Simulation summary

Q: What does rVV10 give for orthorhombic Mo2TiVSe8 in No. 25?
A: The average DOS within approximately ±0.4 eV of the Fermi level is 0.604 states/eV per atom, the electron spin polarization in an energy window around E_F is -5.86 % and the highest spin moment of any atom is 0.543 μ_B.

Task: estimate the DFT (LDA) result for tetragonal Co2WSi2 in No. 139.
Answer: cell volume per atom 11.9 Å^3/atom

Q: What does MACE-MPA-0 (machine-learned potential) give for orthorhombic In4GaB2As7 in No. 44?
A: The formation energy per atom is 0.00 eV per atom.

Task: estimate the PET-OMAD-S (machine-learned potential) result for orthorhombic YScO3 in No. 62 (under uniaxial strain of -1% in the [001] direction).
Answer: strain energy 0.793 meV per atom and uniaxial stress (tension positive) -2.087 GPa

Q: What does PET-MAD-S 1.6 (machine-learned potential) give for orthorhombic ordered W0.75Mo0.25O3 in No. 47 ((010) plane strained biaxially by -0.8%)?
A: The strain energy is 2.302 meV per atom and the ⟨σ_∥⟩ (tension positive) is -3.366 GPa.

Q: What does DFT-HSE06 give for tetragonal Ti2Co5NiAl4 in No. 139 (under uniaxial strain of +0.5% in the [001] direction)?
A: The average DOS within approximately ±0.4 eV of the Fermi level is 0.446 states/eV per atom, the strain energy is 0.285 meV per atom and the uniaxial stress (tension positive) is 1.210 GPa.

Q: What does rSCAN give for Sc6YGaN8 in C2 (remark: doubtful)?
A: The electron effective mass is 0.29 mₑ.

Q: What does DFT-PBEsol give for tetragonal Fe2ZnGa in No. 139?
A: The cell volume per atom is 12.3 Å^3/atom.

Task: estimate the DFT-PBEsol result for rhombohedral CdMn3Se2Te2 in No. 160 (remark: not the ground state).
Answer: total magnetic moment per atom 1.84 μB per atom

Task: estimate the SevenNet-0 (machine-learned potential) result for AgFe2SbTe4 in Aem2 (+1.2% biaxial strain in the (001) plane).
Answer: cell volume per atom 31.2 Å^3/atom

Task: estimate the DFT (LDA) result for monoclinic Ru2As3Bi in No. 6.
Answer: formation energy per atom -0.15 eV per atom

Task: estimate the SOGGA11 result for trigonal Ag2Ni in No. 164.
Answer: formation energy per atom 0.15 eV per atom

Q: What does MACE-MPA-0 (machine-learned potential) give for HfNbCS in P-3m1?
A: The cell volume per atom is 14.3 Å^3/atom.

Task: estimate the DFT-HSE06 result for rhombohedral Pd3In2Sn3 in No. 166.
Answer: formation energy per atom -0.26 eV per atom

Q: What does DFT-r2SCAN give for tetragonal WCoCu in No. 107 (constrained to the WRuCu lattice)?
A: The average DOS within approximately ±0.2 eV of the Fermi level is 0.670 states/eV per atom and the average Fermi velocity is 1.542 10⁵ m/s.

Task: estimate the DFT-r2SCAN result for triclinic SrCu2PF8 in No. 2.
Answer: ρ 3.872 g/cm^3, mean distance to the closest neighbouring atom 1.967 Å, unit-cell parameter a 4.954 Å, unit cell dimension b 4.988 Å, lattice parameter c 6.991 Å and average P-site bond length (8 nearest neighbors) 2.314 Å